Computed values

Crystal  Space group  Case  Method  Remark  Result
α-cristobalite SiO2(101) with 4.9 single silanols per nm²  -  band of the torsion of OH bonded to Si (one mode per cell) at the reacting site after the step Hf-O-H* + ZnEt2 → Hf-O-ZnEt* + C2H6 (earlier: HfCl4 binds at O-H and loses Cl as HCl, then H2O replaces the grafted group's Cl with OH, releasing HCl (three times)), 1.6 nm² cell  r²SCAN+rVV10  such values missed their lab check in r2SCAN+rVV10; the product may have lower forms  harmonic wavenumber 947 cm-1
amorphous In-Ga-Zn oxide (In:Ga:Zn = 2:1:3)  -  O atom (neighbours Ga at 1.84 Å (which has 4 O), Zn at 2.13 Å (4 O), In at 2.24 Å (5 O), In at 2.57 Å (6 O); 2.79 Å from the defect) at an O vacancy holding one H (charge +1; as H on metal; the missing O was bonded to 1 Ga and 3 Zn; nearest metals Zn at 1.8 Å, Zn at 2.0 Å, Zn at 2.3 Å, Ga at 2.9 Å and Zn at 3.4 Å)  HSE06 ΔSCF on r²SCAN geometries  not checked against measurements; a learned potential made the glass; without the cell's charged background, about 0.2 eV higher per unit of positive charge  core-level O 1s binding-energy shift (relative to its element's mean in the defect-free film) 0.24 eV
gallium nitride GaN  -  F_N-S_N complex, total magnetization (μB): 0 for q = +3, 1 for q = +2, metastable minimum for q = +3  DD-r²SCAN  one charge is never the lowest (negative U); the pair isn't bound at some charges; one vibration describes it poorly; from an extrapolated curve; such values missed their lab check  Huang Rhys factor (charge +2, from the geometry of charge +3) 42
ordered GeSe₀.₂₅S₀.₇₅  P-1, no. 2  P_S defect, ordered alloy, Wyckoff position 2i, coordinated by 3 Ge at an average distance of 2.44 Å  DD-RSH-CAM  -  distance from the P atom to its nearest neighbour, Ge (charge 0) 2.42 Å; displacement of the P atom from the lattice site (charge 0) 0.15 Å; distance from the P atom to its nearest neighbour, Ge (charge -1) 2.44 Å; displacement of the P atom from the lattice site (charge -1) 0.15 Å
interstitial C near the interface between nitrided SiO₂ and the polar faces of 4H-SiC  -  1.8 Å into the amorphous SiO2 from interface 1, the Si face, (0001), of 4H-SiC against nitrided SiO2, bonded to 1 C + 1 H at charge +2, bonded to 1 C + 2 Si at charge -2  TASK  one site in one model; the defect moves or rebonds away from this site; the same calculation in HSE06 missed its lab check  effective correlation energy U (charge 0) 3.12 eV
(000-1) face of 4H-SiC with a monolayer of H, one on each top C atom  -  etch step (*Si)2CH2 → the surface without it + CH2(g) (CH2 leaving; once the site has reacted with 1 H2), simulation cell with a 0.98 nm² cross-section parallel to the surface  r²SCAN+rVV10  on the hexagonally stacked one of this polytype's two terraces  zero-point correction to the reaction energy (to the separated products) -0.29 eV
aluminum nitride AlN  -  Zn_Al-Hᵢ complex, total magnetic moment 1 μB for q = -1 and 0 μB for q = -2  HISS + one-dimensional multiphonon theory with HSE06 coupling  one charge is never the lowest (negative U); the pair isn't bound at some charges; such values missed their lab check badly, and real capture can be far faster  direct multiphonon capture cross-section at 300 K (electron capture at charge -1) 8.5e-20 cm²
Si(100)-(2×1) with a monolayer of hydrogen (one H on every dimerized Si)  -  reaction Si-H* + BCl3 → Si-Cl* + BHCl2 (ligand's swap with surface hydrogen), calculated in a cell of 1.18 square nanometers  RPBE//r²SCAN+rVV10  not checked against measurements  adsorption energy before reaction (negative if bound) 0.21 eV; reaction energy (from the separated reactants to the separated products) -0.14 eV; reaction energy (from the separated reactants to the adsorbed products, before desorption) 0.51 eV; desorption energy of the gaseous product -0.64 eV
[CeCl₂(OH)(H₂O)₄]⁺(aq)  -  pentagonal dipyramidal, spin singlet  B3LYP-D4/C-PCM with no outer waters  -  highest harmonic wavenumber 3826 cm-1
nickel silicide Ni₂Si  Pnma, no. 62  phosphorus trapped by the silicon vacancy, P coordination: 9 Ni, incl. E_f(V_Si) vs. elemental Si, P source: P2 gas  r²SCAN+rVV10 on rescaled r²SCAN geometries  not checked against measurements  solution energy (without zero-point energy) -0.74 eV; solution energy (with zero-point energy from r2SCAN) -0.71 eV
bare W(110)  -  band of the skeletal bend at Si bonded to three C and three W (mixed with the W-C stretch of CH3 bonded to Si and W; symmetric W-Si stretch of Si bonded to three C and three W; one mode per cell) at the reacting site after the step SiMe3(NMe2) → SiMe3* + NMe2*, 1.1 nm² cell  r²SCAN+rVV10  not checked against measurements; the product may have lower forms  infrared intensity (per cell, field normal to the surface) 4.7 km/mol
the reaction Ti(CH3)2Cp2* → Ti(CH2)(CH3)Cp2* + H* on Si/Ti-terminated C54-TiSi2(131) (axes a < b < c)  -  -  harmonic transition-state theory on r²SCAN+rVV10//rev-vdW-DF2  the same calculation in rev-vdW-DF2 missed its lab check on barriers; the barrier may be too low, as DFT didn't follow the whole path  log10 of the forward rate constant in s⁻¹ (200 °C) 4.9; log10 of the forward rate constant in s⁻¹ (300 °C) 6.2; log10 of the forward rate constant in s⁻¹ (400 °C) 7.1; log10 of the reaction probability per collision from the gas (300 °C) 0.0
clean Ru(0001)  -  C atom (bonded to O and Co, and to 2 Ru of the surface) of intact adsorbed Co(CO)3(NO), surface coverage 0.99 nm⁻²  PBEsol ΔSCF on r²SCAN+rVV10 geometries  not checked against measurements; partly dissociated, with a bond stretched by over 18%  core-level C 1s binding-energy shift (relative to C bonded to O and Co in gaseous Co(CO)3(NO), after adding the adsorbate-free surface's work function) -3.10 eV
first transition state of Al-N bond breaking in the aqueous etching of AlN by HF (modeled with the Al(OH)F(H₂O)-NHAl(OH)₂(H₂O) cluster)  -  3 further explicit waters, etchant at 1 mol/L, a path on which the metal first binds the new group; at this point: Al-F forms  ωB97M-V/SMD//B3LYP-D4  -  Al-N Wiberg bond order (bond to the leaving group) 0.48; intrinsic atomic orbital charge on the central Al 1.53 e; intrinsic atomic orbital charge on the leaving N -1.04 e; Al-F Wiberg bond order (forming bond) 0.14
baddeleyite (ZrO₂)  -  C_O-Hf_Zr complex, charge +1, spin 1/2, on the O site with 3 Zr at a mean 2.09 Å, about C1 symmetry, nucleus: Zr with 7 O at 2.07 to 2.25 Å, 3.06 Å from the atom with the most spin  DD-PBE0 on HSE06 geometries  -  quadrupole coupling eQVzz/h of ⁹¹Zr -36.0 MHz; net spin on the atom (in its Voronoi cell) 0.011 electrons
cubic TiSrO₃  -  Ptᵢ defect  DD-RSH-CAM  a lower state may be missing; a charge may not be stable; this method missed its lab check on levels  emission width at 300 K (electron capture at charge +3) 0.73 eV
aqueous oxidation of the Si-Si bond of Si(OH)-Si at a corner of a ten-atom cage cut from silicon and capped with H, as on a (111) face (a cluster model of silicon) by H2O2 with F⁻  -  3 additional explicit water molecules, 1 M preassociated etchant, stepwise oxidation  PBE0-D3(BJ)/SMD//B3LYP-D4  this method missed its lab check; in ωB97M-V/SMD it lies below a neighboring minimum, so is no barrier from that side  Gibbs energy of the first transition state relative to the separated reactants (Si-O forms and H transfer, 25 °C) 60.1 kJ/mol
gallium arsenide GaAs  -  Cu_Ga-Ga_As complex, energetically preferred configuration in each charge state  HSE06 hybrid DFT  -  lowest principal value of the elastic dipole (positive if it expands the crystal) (charge -2, Fermi level at the valence band top) -7.5 eV; middle principal value of the elastic dipole (positive if it expands the crystal) (charge -2, Fermi level at the valence band top) 5.1 eV; highest principal value of the elastic dipole (positive if it expands the crystal) (charge -2, Fermi level at the valence band top) 5.1 eV
ordered Hf₀.₅Zr₀.₅O₂  Pc, no. 7  Al_Hf-Al_Zr complex, polar orthorhombic phase, Hf and Zr in alternate (001) planes, charge -1, spin 1/2, about C1 symmetry, nucleus: Zr with 7 O at 2.01 to 2.40 Å, 2.4 Å from the atom with the most spin  r²SCAN on HSE06 geometries  this charge is never the stable one; the isotropic part lacks core polarization; in a test radical the isotropic part was over 25% off the all-electron value  axial ⁹¹Zr hyperfine coupling b (A∥ = a + 2b) -0.32 MHz
gaseous TeMe(NEt2)  -  name: (diethylamido)(methyl)tellurium  ωB97M-V//ωB97X-D3(BJ)  -  Te 5p share of the orbital emptied by vertical ionization 93 %; root-mean-square radius of the orbital emptied by vertical ionization 1.7 Å
aqueous oxidation of the Si-As bond of SiH2(OH)-AsH2 (a cluster model of arsenic-doped silicon) by H2O2 with NH3  -  3 additional explicit water molecules, 1 M preassociated etchant, stepwise oxidation  B3LYP-D4/C-PCM  this method missed its lab check  Gibbs energy rise at 25 °C (between the two points that set ωB97M-V's barrier) 48.0 kJ/mol
cubic In₂O₃  -  Hf_In-V_In complex, charge -1, spin 1/2, on the In site with 6 O at a mean 2.18 Å and the In site with 6 O at a mean 2.19 Å, about C1 symmetry, nucleus: In with 6 O at 2.06 to 2.30 Å, 2.3 Å from the atom with the most spin  HSE06 hybrid DFT  this charge is never the stable one; the isotropic part lacks core polarization  isotropic ¹¹⁵In hyperfine coupling a -141 MHz; axial ¹¹⁵In hyperfine coupling b (A∥ = a + 2b) -1.87 MHz
a-InZnO (In:Zn = 1:1)  -  O atom (neighbours Zn at 2.04 Å (which has 4 O), In at 2.07 Å (4 O), In at 2.19 Å (5 O); 2.4 Å from the defect) at an O vacancy holding one H (charge 0; as H on metal; the missing O was bonded to 3 In; nearest metals In at 2.0 Å, In at 2.3 Å, Zn at 2.8 Å, In at 2.8 Å and Zn at 3.2 Å)  HSE06 on r²SCAN geometries  a learned potential made the glass; it may ionize in a larger cell; this form is never the stable one in HSE06  net s spin on the atom (in its PAW sphere) 0.009 electrons; net p spin on the atom (in its PAW sphere) 0.108 electrons
calcium fluoride CaF₂  Fm-3m, no. 225  Fᵢ defect, total magnetic moment 0 μB for q = +1 and 1 μB for q = 0  DD-r²SCAN  the spin is unsure; may be a broken-symmetry spin state; such values missed their lab check  relaxation energy (charge 0, from the geometry of charge +1) 3.66 eV